Simulation summary

- Cu2Si (I4_1/amd, No. 141): r²SCAN ε″ (interband, 3 eV) 12, ε″ (interband, 5 eV) 7.3
- CuRu2Nb (P4/mmm, No. 123): r²SCAN ε″ (interband, 3 eV) 28, ε″ (interband, 5 eV) 10
- W6VTa5 (Immm, No. 71): r²SCAN ε″ (interband, 3 eV) 18, ε″ (interband, 5 eV) 23
- HfTiCAs (P-6m2): r²SCAN ε″ (interband, 3 eV) 14, ε″ (interband, 5 eV) 11
- Pt2Mg4Y (P4_2/mnm, No. 136): r²SCAN ε″ (interband, 0.5 eV) 82, ε″ (interband, 0.75 eV) 49, ε″ (interband, 1 eV) 30, ε″ (interband, 1.25 eV) 25, ε″ (interband, 1.5 eV) 23, ε″ (interband, 2 eV) 17
- BiLa5Se4 (Immm, No. 71): r²SCAN+rVV10 ε″ (interband, 3 eV) 4.4, ε″ (interband, 5 eV) 7.4
- CuTl3Te2Se6 (C2/m, No. 12): r²SCAN+rVV10 ε″ (interband, 3 eV) 17, ε″ (interband, 5 eV) 3.5
- SnAu4Pd4 (I4/mmm, No. 139): r²SCAN ε″ (interband, 3 eV) 12, ε″ (interband, 5 eV) 5.9
- Al2Ni3 (P6_3/mmc, No. 194): r²SCAN ε″ (interband, 0.5 eV) 141, ε″ (interband, 0.75 eV) 67, ε″ (interband, 1 eV) 45, ε″ (interband, 1.25 eV) 40, ε″ (interband, 1.5 eV) 34, ε″ (interband, 2 eV) 19
- Pd4BaGe4 (I4/m, No. 87): r²SCAN ε″ (interband, 3 eV) 9.7, ε″ (interband, 5 eV) 6.6
- Pd3Bi4 (C2/m): r²SCAN ε″ (interband, 3 eV) 11, ε″ (interband, 5 eV) 6.7
- Fe4NbP2 (P4_2/mnm, No. 136): r²SCAN ε″ (interband, 3 eV) 16, ε″ (interband, 5 eV) 9.3